Computed values

Q: What does ωB97M-V//ωB97X-D3(BJ) give for the reactant adduct of the vapor-phase abstraction step W(CH3)6 + OH → W(CH2)(CH3)5 + H2O (2S+1 = 2) (remark: not checked against measurements)?
A: The 298 K enthalpy referenced to the isolated reactants is -7.4 kJ/mol.

Q: What does PW6B95-D3(BJ)//ωB97X-D3(BJ) give for the reactant-complex minimum on the gas-phase potential energy surface for the oxidative addition CoCl2 + HI → CoHCl2I (quartet state) (remark: not checked against measurements)?
A: The 298 K enthalpy referenced to the isolated reactants is -39.7 kJ/mol.

Q: What does r2SCAN-D4//ωB97X-D3(BJ) give for the reactant complex of the gas-phase protolysis RuF5 + HBr → RuBrF4 + HF (quartet) (remark: not checked against measurements)?
A: The 298 K enthalpy referenced to the isolated reactants is -80.6 kJ/mol.

Task: estimate the ωB97M-V//ωB97X-D3(BJ) result for the product complex of the gas-phase protolysis MnCp2 + CH3SH → Mn(CH3S)Cp + CpH (sextet) (remark: not checked against measurements; a ground state's spin is unsure).
Answer: 298 K enthalpy referenced to the isolated reactants -10.8 kJ/mol

Q: What does r2SCAN-D4//ωB97X-D3(BJ) give for an intermediate of the gas-phase ligand exchange W((CH3)3CN)2(N(CH3)2)2 + BH3 → WH((CH3)3CN)2(N(CH3)2) + BH2N(CH3)2 (singlet state, old and new bonds both present) (remark: not checked against measurements)?
A: The 298 K enthalpy referenced to the isolated reactants is -162.7 kJ/mol.

Q: What does r2SCAN-D4//ωB97X-D3(BJ) give for the reactant complex of the gas-phase insertion RuF5 + SiF2 → Ru(SiF3)F4 (quartet) (remark: not checked against measurements)?
A: The 298 K enthalpy referenced to the isolated reactants is -145.6 kJ/mol.

Task: estimate the PBE0-D3(BJ)//ωB97X-D3(BJ) result for the reactant complex of the gas-phase silylation Ru(CH2CHCH2)2(cod) + Si2H6 → Ru(CH2CHCH2)(SiH3)(cod) + SiH3CH2CHCH2 (singlet; cod: 1,5-cyclooctadiene) (remark: not checked against measurements).
Answer: 298 K enthalpy referenced to the isolated reactants 42.2 kJ/mol

Q: What does r2SCAN-D4//ωB97X-D3(BJ) give for the reactant complex of the gas-phase ligand exchange WBr5 + Al(C2H5)3 → W(C2H5)Br4 + Al(C2H5)2Br (doublet) (remark: not checked against measurements; strong spin-orbit coupling is left out)?
A: The 298 K enthalpy referenced to the isolated reactants is -40.5 kJ/mol.

Task: estimate the PBE0-D3(BJ)//ωB97X-D3(BJ) result for the reactant complex of the gas-phase protolysis NiCp2 + PH3 → Ni(PH2)Cp + CpH (S = 1) (remark: not checked against measurements).
Answer: 298 K enthalpy referenced to the isolated reactants -5.7 kJ/mol

Q: What does PW6B95-D3(BJ)//ωB97X-D3(BJ) give for the product complex of the gas-phase protolysis Cu(iPr-amd) + H2O2 → Cu(OOH) + HiPr-amd (singlet; HiPr-amd: N,N'-diisopropylacetamidine, iPr-amd: N,N'-diisopropylacetamidinate) (remark: not checked against measurements)?
A: The 298 K enthalpy referenced to the isolated reactants is -158.6 kJ/mol.

Task: estimate the PW6B95-D3(BJ)//ωB97X-D3(BJ) result for the product complex of the gas-phase ligand exchange Al(CH3CH(CH3)O)(CH3)2 + GeH4 → AlH(CH3)2 + GeH3OCH(CH3)2 (calculated as a singlet) (remark: not checked against measurements).
Answer: 298 K enthalpy referenced to the isolated reactants 17.4 kJ/mol

Q: What does ωB97M-V//ωB97X-D3(BJ) give for the product complex for the gas-phase ligand-exchange reaction RuOF4 + AlI3 → RuOF3I + AlFI2 (calculated as a singlet) (remark: not checked against measurements)?
A: The 298 K enthalpy referenced to the isolated reactants is -216.8 kJ/mol.